First-principles data

- AlYO<sub>3</sub> in P3m1, No. 156: TPSS calculated smallest direct gap 3.365 eV
- Sr2SnRuO6 in I4/m: PBE formation energy -1.88 eV/atom
- Zn<sub>2</sub>HfSnO<sub>6</sub> in P2<sub>1</sub>/c, No. 14: r2SCAN (remark: doubtful: it includes the strain energy of another functional's geometry) formation energy -2.34 eV/atom
- TaNb<sub>2</sub>CN<sub>2</sub> in P-6m2, No. 187: PET-MAD-S 1.6 (machine-learned potential) bulk modulus 267 GPa
- SrCd<sub>2</sub>As<sub>2</sub> in P-3m1, No. 164, at the lattice parameters of SrCd<sub>2</sub>Sb<sub>2</sub>: PBE lowest optical phonon at the zone centre (negative if imaginary) 48.17 cm⁻¹
- HfTiO<sub>4</sub> in P4/mmm, No. 123: PBEsol (remark: without LO-TO splitting) highest zone-center phonon frequency 702 cm-1
- InAlSe<sub>3</sub> in P6<sub>3</sub>/mmc, No. 194: PET-OMat-S (machine-learned potential) lowest optical phonon at the zone centre (negative if imaginary) -91.79 cm⁻¹
- Pb5STe4 in C2/m: MACE-MPA-0 (machine-learned potential) volume 33.7 Å³/atom
- Cd<sub>4</sub>Te<sub>3</sub>Se in P-43m, No. 215, -0.5% equibiaxial strain in (111): HSE06 calculated band gap 1.05 eV
- WMo<sub>3</sub>N<sub>4</sub> in P-3m1, No. 164, +4.5% biaxial (0001) strain at constant perpendicular cell length: PBE calculated band gap 0.00 eV
- LaBiAl2O6 in I-42m: HSE06@PBE calculated band gap 3.85 eV
- Y2Ga2AlInN6 in P1, +1.5% uniaxial strain along [001]: LDA hole mass (harmonic mean over directions) 1.574 m_e, energy relative to the unstrained cell 1.234 meV/atom, uniaxial stress, positive in tension 2.059 GPa